First-principles data

compound	system	functional	remark	kinetic energy of the departing fragment along the normal (at 401.03 fs) [eV]	kinetic energy of the departing fragment along the normal (at 458.03 fs) [eV]	kinetic energy of the departing fragment along the normal (at 542.03 fs) [eV]
rearranged form of amorphous HfO2 with F, then modified (O replaced by 2 F: 5.0 per nm²)	recoil ejection of HfF5 from the surface, kick along the outward normal to the group HfF5 as a whole with ligands that it shared with its neighbours, which has 2 Hf-F and 4 F-Hf bonds to the surface and whose Hf lies 1.82 Å below the highest atom, 1.19 nm² cell at 0 K, one trajectory after a recoil of 7.741 eV, the departing fragment being the kicked atoms with any ligands that hung on them, less any that have broken away	r²SCAN molecular dynamics	may be off, as the trajectory didn't conserve energy well; a learned potential made the glass	0.43	0.44	0.46